Simulation summary

Calculations on Ba8La (space group I4/mmm, No. 139) with MACE-MPA-0 (machine-learned potential) yield a bulk modulus of 12 GPa.

Calculations on a (010) slab of La5NS4 (space group R-3m, No. 166) (d_slab = 7.9 Å) with HISS yield a density of states within about 0.2 eV of the Fermi level of 0.487 states/eV per atom.

Calculations on a neutral Cu interstitial in LaSe2 (space group C2/m) (24-atom cell, Se-rich) with r²SCAN yield a defect formation energy of 1.98 eV.

With HSE06, we obtain for a (100) slab of RbNa2TaSe4 (space group I-42m, No. 121) (d_slab = 11.3 Å) an electron affinity of 3.53 eV.

Calculations on a (100) slab of Nb2TiMoC4 (space group I-4m2, No. 119) (d_slab = 8.8 Å) with r²SCAN yield a mean distance to the nearest neighbour of 2.097 Å, a distance between the film's outermost nuclei of 6.701 Å and a shortest distance between two atoms of 1.961 Å.

Calculations on a nanosheet of Janus SnSSe (space group P3m1, No. 156) (2-layer) with rev-vdW-DF2 (remark: doubtful) yield an ionization potential of 6.54 eV.

With r²SCAN, we obtain for Sc3NiCu2 (space group Cmmm, No. 65) a density of states within about 0.2 eV of the Fermi level of 0.656 states/eV per atom.

With mTASK, we obtain for ordered RbCl0.8I0.2 (space group C2/m, No. 12) (remark: doubtful) a hole mass (harmonic mean over directions) of 2.763 m_e.